Crystal  Case  Method  Mean Cu–N_ring bond distance [angstrom]  d_avg(Cu–OH₂) [angstrom]  Number of hydrogen bonds donated to outer-sphere water molecules  Number of solute–outer water hydrogen bonds with the solute as acceptor
aqueous [Cu(C2H2N3)(C2H3N3)(H2O)3]⁺  square pyramidal, doublet, ligand bound by 2 ring N, protonated at ring N; ligand, in any protonation state: 1,2,4-triazole  B3LYP-D4/C-PCM with 12 explicit outer waters  1.996  2.113  6  3